Computed values

Task: estimate the r2SCAN result for Na₂Mn₅F₁₂ (space group P1).
Answer: calculated direct band gap 2.88 eV